PET-MAD-S 1.6 (machine-learned potential) gives the (100) surface of CaCu2GeSe4 [I-42m] (6.1 Å film) a surface energy per unit area of 0.6 J/m^2.

B3LYP gives a neutral P-on-In antisite in InGa2P2Sb [Cm] (36-atom cell) a calculated maximum bandgap in the neighbourhood of the Fermi energy of 1.089 eV and a calculated energy separation between the highest filled and lowest empty states of 1.089 eV.